[r2SCAN shifted to the HSE06 gap] MoSr3N4 (space group Pmn21): static refractive index n(0) = 2.26, optical dielectric constant = 5.13, refractive index at 589 nm = 2.38, Δn(λ → ∞) = 0.046, birefringence (λ = 589 nm) = 0.058, Abbe number (ν_d) = 14